* Cl_i defect in amorphous In-Zn oxide, cation ratio In:Zn = 1:1, at a site where it rests at charge -1 as a chloride ion, with Cl bonded to Zn at 2.33 Å, Zn at 2.48 Å, Zn at 2.48 Å, In at 2.90 Å, Fermi level at the conduction band minimum, against ½Cl2: HSE06 (remark: a learned potential made the glass; not checked against measurements; one site in one model; includes a lasting rearrangement of the glass) E_form, charge state -1 -0.03 eV
* an O vacancy near the interface of Al2O3 on 4H-SiC(0001), 0.8 Å into the amorphous Al2O3 from interface 1, the Si face, (0001), of 4H-SiC against Al2O3, at a site bonded to 1 Al + 1 Si: TASK (remark: one site in one model; a metastable level in HSE06; a lower structure may be missing; the same calculation in HSE06 missed its lab check) (+2/+1) charge transition level above the VBM of 4H-SiC 0.69 eV
* gaseous Ti(NCO)4⁺, doublet, cation of: tetrakis(isocyanato)titanium: ωB97X-D3(BJ) Hirshfeld charge on Ti 0.78 e, least positive Hirshfeld charge on one isocyanato ligand -0.05 e, most positive Hirshfeld charge on one isocyanato ligand 0.35 e, spin population (Hirshfeld) of the titanium atom -0.03, lowest Hirshfeld spin population on one isocyanato ligand 0.01, highest Hirshfeld spin population on one isocyanato ligand 0.91
* clean monoclinic ZrO2(-111), ordered monolayer of the alcohol C12H26O (R-OH → RO* + H*, R = dodecyl, H* on a surface anion), coverage 2.25 molecules nm⁻², 1 per surface cell: rev-vdW-DF2 (remark: this kind of calculation missed its lab check; such tilts were far too large) polar angle of the tail axis measured from the substrate normal 67 deg
* the gas-phase reaction [InMeCl2]2 → 2 InMeCl2: r2SCAN-D4//PBE0-D3(BJ) ΔH_diss at 298 K 132.8 kJ mol⁻¹
* SiMe(NMe2)3 adsorbed on α-cristobalite SiO2(101) with 4.9 single silanols per nm², coverage 0.61 per nm², intact: r2SCAN+rVV10 (remark: this method missed its lab check) binding energy to the surface (negative if bound) -1.04 eV
* osmium in P63/mmc, No. 194, freestanding NW (wire axis ∥ [2-1-10], D = 2.12 nm), periodic cell containing 69 atoms: r2SCAN average bond length change upon relaxation from the ideal cut -0.8 %, largest center-to-center distance between atoms across the nanowire 20.6 angstrom
* niobium monosulfide in P-6m2, No. 187, (10-11) single crystal, transport along [-12-10], fully diffuse surface scattering (p = 0): r2SCAN + a Boltzmann size-effect model (remark: not checked against measurements; its bulk resistivity comes from a calculation that missed its lab check) thin-film resistivity at 295 K and 5 nm thickness 33.3 uOhm cm, thin-film resistivity at 295 K and 10 nm thickness 28.0 uOhm cm, thin-film resistivity at 295 K and 20 nm thickness 25.5 uOhm cm
* dissociative electron attachment to gas-phase ZrCl(NH2) yielding Zr(NH2)⁻ + Cl: CCSD(T)//ωB97X-D3(BJ) (remark: not checked against measurements; a ground state's spin is unsure) Eth (thermochemical, 0 K) 4.58 eV
* bare Si(100), with buckled dimers (p(2×2)), etch step NF3(g) → F (on 1 Si) + NF2 (on 1 Si) (NF3 breaking its N-F bond), 1.18 nm² cell: rev-vdW-DF2//r2SCAN+rVV10 (remark: not checked against measurements) intrinsic activation energy (relative to the adsorbed reactant) 0.01 eV, TS energy relative to separated reactants -0.19 eV, energy barrier for the back reaction 4.28 eV, highest overall barrier between any state and a later state on the energy profile 0.01 eV
* bare Cu(111) surface, tetrakis(dimethylamido)hafnium adsorbed on a full inhibitor layer of butyl(dimethylamino)dimethylsilane (bound by SiMe2(nBu)(NMe2) → SiC8H20N* + ½ H2; 1.3 per nm²), less one molecule per cell,, 1.48 nm² of surface per supercell: r2SCAN+rVV10 d_min(Hf_molecule–Cu_surface) 3.19 angstrom, d_min(N_molecule–Cu_surface) 2.09 angstrom, z-position of the precursor Hf relative to the top heavy atom of the undisturbed layer -1.5 angstrom, Bader charge of the adsorbate 0.03 e
* N DB with three Ga back bonds near the Si3N4/GaN interfaces on the polar faces, 0.9 Å into the GaN from interface 2, the N face, (000-1), of GaN against Si3N4, total charge 0, reaction: N-H + H′2 → N-H′ + HH′: HSE06 (remark: one path at one site in one model; more than one step, with one saddle converged; not checked against measurements) ΔETS relative to a lone neutral passivated DB and H2 gas 2.35 eV
* step in which adsorbed CH2CHCH2 and adsorbed O react to give adsorbed CH2CHCH and adsorbed OH on Rh(111): rev-vdW-DF2 (remark: this method missed its lab check) activation energy relative to the separately adsorbed reactants 1.48 eV
* reaction Ru(CH3C(O)CHC(CH2)O)(acac)2* → Ru(acac)2* + CH3C(O)CHC(CH2)O* on Ru(10-15), acac: acetylacetonate: harmonic transition-state theory on RPBE//rev-vdW-DF2 log10 of the forward rate coefficient in s⁻¹ at 200 °C 10.5, log10 of the forward rate coefficient in s⁻¹ at 300 °C 11.1, log10 of the forward rate coefficient in s⁻¹ at 400 °C 11.6, log10 of the site-normalized backward rate constant in s⁻¹ at unit coverages, 300 °C -1.7
* 1T-NiTe2 in P-3m1: RPBE (remark: without dispersion, so weakly bound layers or chains may lie too far apart) length of lattice vector a 3.923 angstrom, lattice constant c 5.501 angstrom [measured: a = 3.854 Å (CdI2 type)]
* Ca-doped antipolar orthorhombic Pbca ZrO2 with 3.12% Ca on the cation sites and 1.56% charge-compensating O vacancies on the O sites, in-plane lattice fixed to the polar phase's (001) plane at 0% biaxial strain, most stable orientation of this phase, one Zr31CaO63 special quasirandom structure: PBEsol (remark: not checked against measurements) shortest edge length of the pseudo-cubic unit cell 5.055 angstrom, intermediate pseudocubic lattice constant 5.081 angstrom, longest pseudocubic lattice constant 5.259 angstrom
* the gas-phase dissociation MoCl4(NMe2)⁺ → MoCl3(NMe2)⁺ + Cl: ωB97M-V//ωB97X-D3(BJ) (remark: not checked against measurements) ΔE of dissociation at 0 K 1.28 eV
* reduced-density amorphous InGaZnO4 (ρ = 4.75 g cm⁻³), O atom (neighbours Ga at 1.85 Å (which has 5 O), Zn at 1.88 Å (4 O), In at 2.09 Å (5 O); 2.77 Å from the defect) at an O vacancy holding one H (charge -1; as H on metal; the missing O was bonded to 2 In and 1 Ga; nearest metals Ga at 1.9 Å, In at 2.0 Å, In at 2.2 Å, Zn at 3.3 Å and Zn at 3.4 Å): HSE06 ΔSCF on r2SCAN geometries (remark: not checked against measurements; a learned potential made the glass; the structure isn't a minimum in HSE06; metals trap two of the electrons, and in HSE06 such forms are almost never as stable as charge +1; without the cell's charged background, about 0.2 eV higher per unit of positive charge) O 1s binding energy relative to the average for oxygen in the defect-free film -0.68 eV
* Ru solute at the Σ9(221)[1-10] STGB in bcc Mo, replacing molybdenum 2.2 Å from the grain-boundary plane, one solute atom for every 0.89 nm²: r2SCAN (remark: this method missed its lab check) solute segregation energy, referenced to a substitutional site in bulk Mo (negative values favour segregation) -0.48 eV
* gas-phase reaction Ru(CH2CHCH2)2(cod) → Ru(cod) + CH2CHCH2CH2CHCH2, cod: 1,5-cyclooctadiene: transition-state theory on ωB97M-V//PBE0-D3(BJ) with Lindemann falloff (remark: this method missed its lab check on main-group rates; the saddle lies below the separated products) log10(k/s⁻¹) at 300 °C and 100 Pa N2 -8.8
* beta-Si3N4 in P63/m, As on N's site, on the N site with 3 Si neighbours at a mean 1.74 Å, net spin 0 μB at charge -2 and 1 μB at charge -3: HSE06 (remark: it has rearranged away from the named sites; one charge is never the lowest (negative U); such barriers missed their lab check, and real ones can be far lower) ΔEb for electron capture, q = -2 (classical, from potential energy curves along the configuration coordinate) 0.11 eV, Marcus electron-capture barrier, q = -2 0.07 eV
* 1T-hafnium disulphide in P-3m1, No. 164, phosphorus-on-sulfur substitution (P_S): DD-RSH-CAM (remark: unreliable, as a larger cell changes the relaxation energy greatly; this method missed its lab check on levels) dFC (electron capture, initial charge state 0) 0.47 eV, average phonon energy for electron capture in charge state 0 27 meV
* a-Si2N2O surface with 1.7 NH2 nm⁻², 3.4 OH nm⁻² and 3.4 NH nm⁻², reaction O-H* + RuO4 → O-RuO3(OH)*, 1.18 nm² of surface per supercell: r2SCAN+rVV10 (remark: its edge-sharing tetrahedra may be unusually reactive; one patch of a glass that a learned potential made; the slab has a lower form) H–O bond length of the newly formed bond in the product 0.97 angstrom, Ru–O bond length of the newly formed bond in the product 1.95 angstrom
* monoclinic gallium(III) oxide, complex formed by a germanium-on-gallium substitution and hydrogen in an interstitial position (Ge_Ga–H_i), energetically preferred configuration in each charge state: HSE06 (remark: the pair may not be bound; not checked against measurements) (2+/0) CTL above the VBM 3.77 eV, rate of change with pressure of ET − EV for the (+2/0) level 5 meV/GPa, pressure coefficient of the (+2/0) transition level relative to the conduction band, as depth below the CBM 41 meV/GPa
* nickel disilicide in Fm-3m, No. 225, freestanding 3.05 nm (110) film, 16 monolayers: r2SCAN g(EF), electronic density of states per atom at the Fermi level 0.254 states/(eV atom)
* amorphous Ga-Zn oxide (Ga:Zn = 1:2), O atom (bonded to 2 Ga and 2 Zn; to 1 Ga and 2 Zn without the defect; 3.59 Å from the defect) at an O vacancy (charge +2; the missing O was bonded to 4 Zn; nearest metals Zn at 2.1 Å, Zn at 2.4 Å, Zn at 2.5 Å, Zn at 2.9 Å and Ga at 3.0 Å): HSE06 on r2SCAN geometries (remark: such values missed their lab check; a learned potential made the glass; includes a lasting rearrangement of the glass) nuclear quadrupole coupling constant C_Q of ¹⁷O 2.92 MHz
* cleavage of hydrogen from surface-bound CH3C(CH2)NCCH3, with CH3C(CH)NCCH3 and H both staying adsorbed, on CoSi2(111) terminated by silicon: r2SCAN+rVV10//rev-vdW-DF2 (remark: not checked against measurements) reaction energy E_rxn, non-interacting separate adsorbates -0.32 eV
* H12Si108 model of a-Si:H with 10% H, reaction Si-H + H2 → Si-H + H2 of one molecule with one Si-H bond, at one 1.5 Å bond picked for a low product, with the attacked Si bonded to 1 H and 3 Si, and the leaving H to 1 Si: r2SCAN on r2SCAN+rVV10 geometries (remark: not checked against measurements; a learned potential made the glass; some cells of the glass have a lower form; counted from a lower form of the glass) relative energy ΔE of the reactant complex (free gas + empty glass = 0) -0.03 eV
* PtAl in P213, Pt-Al divacancy: r2SCAN (remark: this method missed its lab check on diffusion in compounds) effective defect formation energy in the stoichiometric compound at 300 °C 2.90 eV
* electron-induced dipolar dissociation of gaseous SiCl2 into Cl⁻ and SiCl⁺: ωB97M-V//ωB97X-D3(BJ) (remark: not checked against measurements) Eth (thermochemical, 0 K) 8.08 eV
* an O vacancy near the interface of amorphous HfO2 on amorphous Al2O3, 0.1 Å into the amorphous Al2O3 from interface 1, total charge +1, reaction: H in the O vacancy → the vacancy + H on a nearby anion: r2SCAN + harmonic transition-state theory (remark: one path at one site in one model; only H's modes are counted; no tunnelling; not checked against measurements) KIE (kH/kD) of the forward reaction at 125 °C 1.7, KIE (kH/kD) of the forward reaction at 400 °C 1.5
* the gas-phase ion-pair formation e⁻ + BH2(NHMe) → BH2⁻ + NHMe⁺ (rearranged) + e⁻: B2GP-PLYP-D3(BJ)//ωB97X-D3(BJ) (remark: not checked against measurements; a ground state's spin is unsure) Eth (thermochemical, 0 K) 11.61 eV